We ran r2SCAN on the (10-11) surface of SrMg2P2O8 (P-3) (film thickness 11.8 Å) and found that its electron affinity (EA) is 1.73 eV. We ran OFR2 on P on the N site (P_N) (site 1 of 2) in HfNb4MoN6 (R3) (sublattice concentration 1/24) (remark: doubtful: it includes the strain energy of another functional's geometry) and found that its substitutional energy is 3.81 eV. When CrPtNi6 (Fmmm) is calculated with r2SCAN, the net magnetic moment μ is 0.96 μB/atom. We ran PBEsol on the (100) surface of Sn2HgS3 (I4/mmm) (film thickness 7.9 Å) and found that its electron affinity (EA) is 3.73 eV. We ran optB88-vdW on a neutral Mg interstitial in MgSe2 (Pnnm) (24-atom cell, Se-rich) (remark: doubtful: it includes the strain energy of another functional's geometry) and found that its formation enthalpy is 2.55 eV. We ran HSE06 on Cl on the F site (Cl_F) (5-fold site) in K2ZrF6 (potassium hexafluorozirconate) (C2/c) (sublattice concentration 1/24) and found that its calculated widest band gap in the vicinity of the Fermi level is 6.627 eV and its calculated electronic gap between occupied and empty levels is 6.627 eV. We ran r²SCAN+D3(BJ) on TiNbCu (P4/nmm) and found that its cell volume per atom is 15.1 A^3/atom. When CoCuSn2 (P-6m2) is calculated with PET-OMat-S (machine-learned potential), the C44 is 53.70 GPa, the Poisson's ratio (Voigt–Reuss–Hill average) is 0.339, the polycrystalline longitudinal sound velocity is 4.019 km/s, the isotropic aggregate VS is 1.982 km/s and the Debye temperature derived from elastic moduli is 251.9 K. We ran HISS on the (100) surface of Ag8Al (I4/mmm) (film thickness 17.1 Å) (remark: doubtful) and found that its density of states N(E) averaged over approximately EF ± 0.2 eV is 0.221 states/eV per atom. When Fe6NiPt (P4/mmm) is calculated with r2SCAN, the net magnetic moment μ is 2.32 μB/atom. We ran r²SCAN+rVV10 on Mn3Rh2Se8 (C2/m) (remark: not the ground state) and found that its net magnetic moment μ is 0.85 μB/atom. We ran r2SCAN on Sc2AlN3 (I4/mmm) and found that its bulk modulus B is 219 GPa.